Computed values

With DFT-PBEsol, we obtain for Pb on In's site in bixbyite In2O3 (space group Ia-3) (C2-symmetric In site, charge +1) a distance from Pb to O (the 2 nearest O) of 2.15 Å, a stretching force constant between Pb and O (the 2 nearest O) of 7.5 eV/Å², a distance from Pb to O (the 3rd to 4th nearest O) of 2.21 Å, a stretching force constant between Pb and O (the 3rd to 4th nearest O) of 5.1 eV/Å², a distance from Pb to O (the 5th to 6th nearest O) of 2.23 Å and a stretching force constant between Pb and O (the 5th to 6th nearest O) of 4.7 eV/Å².